Calculated properties

Within ωB97M-V/C-PCM//B3LYP-D4, the aqueous reaction H3PO4 + Al(OH)2(NHAlF(OH)(H2O))(H2O) → P(O)(OH)2(OAlF(OH)(H2O)) + Al(OH)2(NH2)(H2O) (undissociated molecules at 1 mol/L in pure water, no explicit solvent) (remark: checked against only a few measurements) is found to have a ΔG at 25 °C of -67.7 kJ/mol.